Calculated properties

- amorphous In-Ga-Zn-O (In:Ga:Zn = 2:1:2), Ga atom (bonded to 5 O at 1.88 to 2.02 Å), pristine structure from quench run 6: LAK on r2SCAN geometries (remark: such values missed their lab check; a learned potential made the glass) ⁷¹Ga quadrupolar coupling constant C_Q 27.7 MHz
- amorphous indium-gallium oxide (1:5 In:Ga), Ga atom (bonded to 4 O and 1 H; to 4 O without the defect; 1.81 Å from the defect) at an O vacancy holding two H (charge +2; as one H on metal and a hydroxyl; the missing O was bonded to 1 In and 2 Ga; nearest metals Ga at 1.8 Å, Ga at 1.9 Å, In at 2.3 Å, Ga at 3.1 Å and Ga at 3.3 Å): HSE06 on r2SCAN geometries (remark: such values missed their lab check; a learned potential made the glass; the sign means little, as η is near 1) ⁷¹Ga quadrupolar coupling constant C_Q 11.0 MHz
- amorphous gallium-zinc oxide (5:1 Ga:Zn), Ga atom (bonded to 4 O; 3.57 Å from the defect) at an O vacancy holding one H (charge +1; as H on metal; the missing O was bonded to 3 Ga and 1 Zn; nearest metals Ga at 1.7 Å, Ga at 2.1 Å, Ga at 2.3 Å, Zn at 2.8 Å and Ga at 3.5 Å): HSE06 on r2SCAN geometries (remark: such values missed their lab check; a learned potential made the glass) ⁷¹Ga quadrupolar coupling constant C_Q -14.4 MHz
- amorphous In-Ga-Zn-O (In:Ga:Zn = 2:3:1), Ga atom (bonded to 4 O; 3.36 Å from the defect) at an O vacancy (charge +2; the missing O was bonded to 1 In and 2 Ga; nearest metals Ga at 2.4 Å, In at 2.5 Å, Ga at 3.4 Å, In at 3.4 Å and Ga at 3.4 Å): r2SCAN (remark: such values missed their lab check; a learned potential made the glass; includes a lasting rearrangement of the glass) ⁷¹Ga quadrupolar coupling constant C_Q 15.8 MHz, η (EFG) 0.08
- amorphous In-Ga oxide (In:Ga = 2:1), Ga atom (bonded to 4 O; 3.45 Å from the defect) at interstitial H (charge -1; as H on metal; nearest metals In at 1.8 Å, In at 1.8 Å, Ga at 3.0 Å, Ga at 3.1 Å and In at 3.3 Å): LAK on r2SCAN geometries (remark: such values missed their lab check; a learned potential made the glass; usually not the lowest form at this charge) ⁷¹Ga quadrupolar coupling constant C_Q -14.6 MHz
- amorphous gallium-zinc oxide (2:1 Ga:Zn), Ga atom (bonded to 4 O at 1.81 to 1.87 Å) (the 3rd highest in coupling of 3 such), pristine structure from quench run 5: r2SCAN with semicore states (remark: such values missed their lab check; a learned potential made the glass) ⁷¹Ga quadrupolar coupling constant C_Q -14.7 MHz
- amorphous In-Ga-Zn-O (In:Ga:Zn = 3:1:1), Ga atom (bonded to 4 O at 1.82 to 2.00 Å), pristine structure from quench run 5: r2SCAN with semicore states (remark: such values missed their lab check; a learned potential made the glass) ⁷¹Ga quadrupolar coupling constant C_Q 26.2 MHz
- amorphous In-Ga-Zn oxide (In:Ga:Zn = 3:2:1), Ga atom (bonded to 4 O; 3.58 Å from the defect) at interstitial H (charge +1; as a hydroxyl; nearest metals Zn at 2.4 Å, In at 2.6 Å, Zn at 2.8 Å, Ga at 3.2 Å and Ga at 3.4 Å): r2SCAN (remark: such values missed their lab check; a learned potential made the glass) ⁷¹Ga quadrupolar coupling constant C_Q 21.9 MHz, η (EFG) 0.31
- amorphous indium-gallium oxide (1:2 In:Ga), Ga atom (bonded to 4 O; 3.37 Å from the defect) at an O vacancy holding one H (charge -1; as H on metal; the missing O was bonded to 1 In and 3 Ga; nearest metals Ga at 1.7 Å, Ga at 1.9 Å, Ga at 2.2 Å, In at 2.5 Å and Ga at 3.4 Å): HSE06 on r2SCAN geometries (remark: such values missed their lab check; a learned potential made the glass; it may ionize in a larger cell; metals trap two of the electrons, and in HSE06 such forms are almost never as stable as charge +1) ⁷¹Ga quadrupolar coupling constant C_Q -16.8 MHz
- amorphous indium-gallium oxide (3:1 In:Ga), Ga atom (neighbours O at 1.91, 1.94, 2.01 and 2.11 Å; H at 1.60 Å; nearest metal Ga at 3.11 Å; 1.6 Å from the defect) at interstitial H (charge -1; as H on metal; nearest metals Ga at 1.6 Å, Ga at 2.9 Å, In at 2.9 Å, In at 3.0 Å and Ga at 3.2 Å): HSE06 on r2SCAN geometries (remark: such values missed their lab check; a learned potential made the glass; usually not the lowest form at this charge) ⁷¹Ga quadrupolar coupling constant C_Q 17.8 MHz, η (EFG) 0.21
- amorphous Ga-Zn oxide (Ga:Zn = 1:1), Ga atom (bonded to 4 O; 2.71 Å from the defect) at interstitial H (charge -1; as H on metal; nearest metals Ga at 1.6 Å, Zn at 1.7 Å, Zn at 2.7 Å, Ga at 2.7 Å and Ga at 3.2 Å): HSE06 on r2SCAN geometries (remark: such values missed their lab check; a learned potential made the glass; usually not the lowest form at this charge; includes a lasting rearrangement of the glass) ⁷¹Ga quadrupolar coupling constant C_Q -17.2 MHz
- amorphous Ga2O3, Ga atom (with a share of the trapped electrons; neighbours O at 1.87, 1.89 and 1.89 Å; nearest metal Ga at 2.41 Å; 3.21 Å from the defect) at interstitial H (charge -1; as a hydroxyl; nearest metals Ga at 2.4 Å, Ga at 2.6 Å, Ga at 2.6 Å, Ga at 2.7 Å and Ga at 2.8 Å): LAK on r2SCAN geometries (remark: such values missed their lab check; a learned potential made the glass; metals trap two of the electrons; includes a lasting rearrangement of the glass) ⁷¹Ga quadrupolar coupling constant C_Q -24.0 MHz, η (EFG) 0.52
- amorphous In-Ga-Zn-O (In:Ga:Zn = 1:4:1), Ga atom (bonded to 5 O; 3.44 Å from the defect) at an O vacancy holding one H (charge +1; as H on metal; the missing O was bonded to 1 In and 2 Ga; nearest metals Ga at 2.1 Å, In at 2.5 Å, Ga at 2.6 Å, Ga at 3.2 Å and Ga at 3.4 Å): HSE06 on r2SCAN geometries (remark: such values missed their lab check; a learned potential made the glass; the sign means little, as η is near 1) ⁷¹Ga quadrupolar coupling constant C_Q -15.9 MHz
- amorphous In-Ga-Zn-O (In:Ga:Zn = 1:3:6), Ga atom (bonded to 4 O at 1.82 to 1.87 Å) (the higher in coupling of 2 such), pristine structure from quench run 8: LAK on r2SCAN geometries (remark: such values missed their lab check; a learned potential made the glass) ⁷¹Ga quadrupolar coupling constant C_Q 11.8 MHz
- amorphous In-Ga-Zn oxide (In:Ga:Zn = 4:1:1), Ga atom (bonded to 4 O; 3.91 Å from the defect) at interstitial H (charge -1; as H on metal; nearest metals Zn at 1.6 Å, In at 2.4 Å, Ga at 2.9 Å, In at 3.0 Å and In at 3.0 Å): HSE06 on r2SCAN geometries (remark: such values missed their lab check; a learned potential made the glass; usually not the lowest form at this charge) ⁷¹Ga quadrupolar coupling constant C_Q -17.2 MHz
- amorphous In-Ga-Zn-O (In:Ga:Zn = 1:3:2), Ga atom (bonded to 5 O; 3.10 Å from the defect) at an O vacancy holding two H (charge 0; as two H on metals; the missing O was bonded to 2 Ga and 2 Zn; nearest metals Zn at 1.9 Å, Ga at 2.0 Å, Ga at 2.1 Å, Zn at 2.4 Å and Zn at 3.4 Å): LAK on r2SCAN geometries (remark: such values missed their lab check; a learned potential made the glass; the sign means little, as η is near 1) ⁷¹Ga quadrupolar coupling constant C_Q 15.9 MHz
- amorphous In-Ga-Zn-O (In:Ga:Zn = 2:1:3), Ga atom (neighbours O at 1.86, 1.89, 1.89 and 1.93 Å; H at 1.82 Å; nearest metal Zn at 2.87 Å; 1.82 Å from the defect) at an O vacancy with two H 3.6 and 3.9 Å away (charge +2; as one H on metal and a hydroxyl; the missing O was bonded to 1 In and 3 Zn; the metals nearest to the vacant site are Zn at 1.7 Å, Zn at 2.2 Å, Zn at 2.2 Å, In at 2.5 Å and Zn at 3.0 Å): r2SCAN (remark: such values missed their lab check; a learned potential made the glass) ⁷¹Ga quadrupolar coupling constant C_Q -9.5 MHz, η (EFG) 0.44
- amorphous InGaZnO4, Ga atom (bonded to 4 O; 2.49 Å from the defect) at an O vacancy (charge +2; the missing O was bonded to 1 In, 1 Ga and 2 Zn; nearest metals Zn at 2.2 Å, Zn at 2.4 Å, Ga at 2.5 Å, In at 2.6 Å and Ga at 3.5 Å): r2SCAN (remark: such values missed their lab check; a learned potential made the glass; the sign means little, as η is near 1) ⁷¹Ga quadrupolar coupling constant C_Q -16.8 MHz, η (EFG) 0.97
- amorphous In-Ga-Zn oxide (In:Ga:Zn = 1:1:2), Ga atom (bonded to 4 O at 1.84 to 1.95 Å), defect-free, quenched sample 8: LAK on r2SCAN geometries (remark: such values missed their lab check; a learned potential made the glass) ⁷¹Ga quadrupolar coupling constant C_Q -20.8 MHz
- amorphous In-Ga-Zn-O (In:Ga:Zn = 1:1:4), Ga atom (bonded to 4 O; 3.04 Å from the defect) at an O vacancy (charge 0; the missing O was bonded to 2 In and 2 Zn; nearest metals In at 1.5 Å, Zn at 1.8 Å, Zn at 2.2 Å, Ga at 3.0 Å and In at 3.1 Å): LAK on r2SCAN geometries (remark: such values missed their lab check; a learned potential made the glass) ⁷¹Ga quadrupolar coupling constant C_Q 15.5 MHz
- amorphous Ga-Zn oxide (Ga:Zn = 1:5), Ga atom (bonded to 4 O; 3.59 Å from the defect) at interstitial H (charge -1; as a hydroxyl; nearest metals Ga at 2.3 Å, Zn at 2.6 Å, Zn at 2.7 Å, Ga at 2.7 Å and Ga at 3.4 Å): HSE06 on r2SCAN geometries (remark: such values missed their lab check; a learned potential made the glass; metals trap two of the electrons, and in HSE06 such forms are almost never as stable as charge +1) ⁷¹Ga quadrupolar coupling constant C_Q -18.5 MHz
- amorphous indium-gallium oxide (1:1 In:Ga), Ga atom (neighbours O at 1.81, 1.83, 1.85 and 1.87 Å; nearest metal Ga at 2.95 Å; 2.35 Å from the defect) at interstitial H (charge +1; as a hydroxyl; nearest metals Ga at 2.3 Å, Ga at 2.4 Å, Ga at 2.7 Å, Ga at 2.8 Å and In at 2.9 Å): r2SCAN (remark: such values missed their lab check; a learned potential made the glass) ⁷¹Ga quadrupolar coupling constant C_Q -16.3 MHz, η (EFG) 0.53
- amorphous gallium-zinc oxide (1:2 Ga:Zn), Ga atom (bonded to 4 O; 2.57 Å from the defect) at an O vacancy holding two H (charge +2; as one H on metal and a hydroxyl; the missing O was bonded to 1 Ga and 3 Zn; nearest metals Ga at 1.7 Å, Zn at 2.3 Å, Zn at 2.8 Å, Zn at 3.0 Å and Zn at 3.4 Å): r2SCAN (remark: such values missed their lab check; a learned potential made the glass) ⁷¹Ga quadrupolar coupling constant C_Q 31.4 MHz, η (EFG) 0.49